Calculated properties

crystal & functional & valence-band offset (film minus the substrate) [eV] & conduction-band offset (film minus the substrate) [eV] \\
\hline
Fm-3m NaBr(100) on P21/c As2S3(010), fit 2 & r²SCAN+rVV10 with HSE06 band edges & -0.656 & 1.98 \\